Calculated properties

crystal & space group & case & method & net spin on the atom (in its Voronoi cell) [electrons] & net s spin on the atom (in its PAW sphere) [electrons] & net p spin on the atom (in its PAW sphere) [electrons] & net d spin on the atom (in its PAW sphere) [electrons] \\
\hline
diamond cubic Si & Fd$\bar{3}$m, cubic & complex formed by a substitutional In dopant and Fe in an interstitial position, charge +1, spin 2, about Cs symmetry, nucleus: In with 4 Si at 2.50 to 2.65 Å and 1 Fe at 2.77 Å, part of the defect, 2.77 Å from the atom with the most spin & HSE06 & 0.086 & 0.001 & 0.091 & 0.008 \\